{"compound": "La2NiZn", "space_group": "No. 225", "method": "PET-OMat-S (machine-learned potential)", "polycrystalline longitudinal elastic wave velocity vl [km/s]": 3.218, "speed of sound (shear waves, polycrystal) [km/s]": 1.329, "Debye temperature derived from elastic moduli [K]": 154.3}
{"compound": "BeCdSeTe", "space_group": "No. 25", "system": "+1.5% biaxial strain in the (100) plane", "method": "PET-MAD-S 1.6 (machine-learned potential)", "strain energy per atom [meV atom⁻¹]": 3.825, "half-trace of the in-plane stress tensor (compression negative) [GPa]": 1.605}
{"compound": "MgZn4S5", "space_group": "No. 166", "method": "GGA-PBEsol", "remark": "without LO-TO splitting", "ω_max(Γ) [cm-1]": 360}
{"compound": "KYS2", "space_group": "No. 166", "system": "-1% biaxial strain in the (11-20) plane", "method": "GAM", "average ε∞": 4.521, "long-wavelength refractive index n∞ averaged over polarisation directions": 2.126}
{"compound": "Lu2PdAl6", "space_group": "P-3m1", "method": "GGA-PBEsol", "bulk modulus [GPa]": 93}
{"compound": "Ga3B2P3Sb2", "space_group": "No. 160", "system": "+1% biaxial strain in the (0001) plane", "method": "r2SCAN meta-GGA", "lowest q = 0 optical phonon frequency ν_opt (minus sign if imaginary) [cm-1]": 43.45}
{"compound": "Pt3P2", "space_group": "P-4m2", "system": "on the lattice of Rh3P2", "method": "r2SCAN meta-GGA", "average nearest-neighbor distance [Å]": 2.315, "mean radius of the first coordination shell around the platinum site [Å]": 2.401}
{"compound": "dicopper trioxide", "space_group": "No. 43", "method": "PBEsol+U+D3", "theoretical energy gap [eV]": 0.00}
{"compound": "ZrNb2TaS8", "space_group": "P3m1", "method": "vdW-DF-cx", "DOS within ~0.4 eV of EF [states/eV per atom]": 0.585}
{"compound": "strontium molybdate(VI)", "space_group": "No. 166", "system": "on the lattice of SrUO4", "method": "r2SCAN meta-GGA", "lowest q = 0 optical phonon frequency ν_opt (minus sign if imaginary) [cm-1]": -402.2}
{"compound": "Ag2CaSnCl6", "space_group": "No. 146", "method": "HSE06 hybrid DFT", "theoretical energy gap [eV]": 4.35}
{"compound": "Sn4S7Te", "space_group": "No. 160", "method": "GGA-PBEsol", "enthalpy of formation [eV atom⁻¹]": -0.38}
{"compound": "Sn2GeSi", "space_group": "No. 156", "system": "+1.5% biaxial strain in the (11-20) plane, other dimensions held", "method": "HSE06 hybrid DFT", "theoretical energy gap [eV]": 0.00}
{"compound": "zinc blende magnesium sulphide", "method": "DD-r2SCANH", "theoretical lowest direct bandgap [eV]": 5.569}
{"compound": "elemental phosphorus", "space_group": "No. 166", "system": "at 2 GPa", "lab value": "P (black phosphorus, Cmce) at ambient pressure: band gap 0.3 eV (bulk)", "method": "r2SCAN+D3(BJ)", "theoretical energy gap [eV]": 1.69}
{"compound": "Be2Zn3S2Se3", "space_group": "No. 160", "method": "r2SCAN50", "theoretical energy gap [eV]": 5.69}
{"compound": "Rb2Ca2SbBi", "space_group": "No. 99", "method": "rev-vdW-DF2", "theoretical lowest direct bandgap [eV]": 1.255}
{"compound": "Ba2SeS2", "space_group": "No. 12", "method": "GGA-PBEsol", "average ε∞": 6.348, "long-wavelength refractive index n∞ averaged over polarisation directions": 2.520}
{"compound": "Sc2YAlO6", "space_group": "No. 148", "method": "r2SCAN meta-GGA", "theoretical energy gap [eV]": 4.91}
{"compound": "Na2YAgI2Br4", "space_group": "No. 1", "method": "r2SCAN meta-GGA", "bulk modulus [GPa]": 17}
{"compound": "NaHf2N3", "space_group": "P-3m1", "method": "HSE06 hybrid DFT", "lowest q = 0 optical phonon frequency ν_opt (minus sign if imaginary) [cm-1]": 70.37}
{"compound": "Al7P2As2Sb3", "space_group": "No. 160", "method": "GGA-PBEsol", "mean atomic volume [Å³ per atom]": 24.7}
{"compound": "AuCu2Al", "space_group": "Pmmm", "system": "on the lattice of AuCu2Zn", "method": "HSE06 hybrid DFT", "theoretical energy gap [eV]": 0.00}
{"compound": "Ag2CdGeS4", "space_group": "No. 121", "system": "on the lattice of Ag2CdSnS4", "lab value": "unstrained Ag2CdGeS4 (orthorhombic): band gap 2.32 eV", "method": "HSE06 hybrid DFT", "theoretical energy gap [eV]": 1.59}